an O vacancy near the interface of HfO2/SiO2 on Si(001), 1.1 Å into the amorphous HfO2 from interface 2, the first interface of SiO2 with HfO2, at a site bonded to 3 Hf by TASK (remark: one site in one model; a metastable level in HSE06; the same calculation in HSE06 missed its lab check) -> transition level above valence band of Si (+1/0) 0.77 eV
a Si vacancy near the interface of Si3N4 on Si(001), 9.3 Å into the Si from interface 2, at a site bonded to 4 Si by TASK (remark: one site in one model; a nearby site is lower; a lower state of another sort isn't counted; the defect moves or rebonds away from this site; the same calculation in HSE06 missed its lab check) -> transition level above valence band of Si (0/-1) 0.54 eV, transition level above valence band of Si (-1/-2) 0.74 eV
SiO$_{2}$ on (110)-oriented Si, Si dangling bond (backed by three Si, a centre of the Pb family) near the interface, at a depth of 0.8 Å in the Si from interface 2 by TASK (remark: one site in one model; one charge is only metastable; the same calculation in HSE06 failed its lab check) -> transition level above valence band of Si (+1/0) -0.07 eV, transition level above valence band of Si (0/-1) 1.03 eV
O vacancy close to the Si(001)/Si$_{4}$O$_{5}$N$_{2}$ interface, 2-coordinated site (all Si) in amorphous Si$_{4}$O$_{5}$N$_{2}$, 2.7 Å away from interface 2 by r²SCAN (remark: one site in one model; one charge is only metastable; the same calculation in HSE06 missed its lab check) -> transition level above valence band of Si (+1/0) -0.78 eV
an O vacancy with added 2 H near the interface of HfO2 on Si(001), 0.3 Å into the amorphous HfO2 from interface 1, the upper (001) face of Si against HfO2 by HSE (remark: one site in one model; one charge is only metastable; this method missed its lab check) -> transition level above valence band of Si (+1/0) -0.73 eV
dangling bond of Si3≡Si• type near the Si(001)/Al$_{2}$O$_{3}$ interface, 0.9 Å below the upper Al$_{2}$O$_{3}$/Si(001) interface (interface 1), in the Si by TASK (remark: one site in one model; the same calculation in HSE06 failed its lab check) -> transition level above valence band of Si (0/-1) 0.46 eV
V_O near the interfaces of a Hf$_{0.5}$Zr$_{0.5}$O$_{2}$/SiO$_{2}$ bilayer on Si(001), 2.3 Å into the amorphous SiO2 from interface 3, the second interface of SiO2 with Hf0.5Zr0.5O2, at a site bonded to 2 Si by TASK (remark: one site in one model; a metastable level in HSE06; includes a wider rearrangement of the stack; not converged with the cell's size; the same calculation in HSE06 missed its lab check) -> transition level above valence band of Si (+2/+1) 0.14 eV
Si dangling bond back-bonded to two N and one O near the Si$_{2}$N$_{2}$O/Si(001) interface, 3.5 Å into the a-Si$_{2}$N$_{2}$O from interface 1 by HSE (remark: one site in one model; one charge is only metastable; this method missed its lab check) -> transition level above valence band of Si (+1/0) -0.45 eV, transition level below conduction band of Si (+1/0) 1.57 eV, transition level above valence band of amorphous Si2N2O (+1/0) 1.18 eV, transition level below conduction band of amorphous Si2N2O (+1/0) 3.83 eV, transition level above valence band of Si (0/-1) 1.35 eV, transition level below conduction band of Si (0/-1) -0.23 eV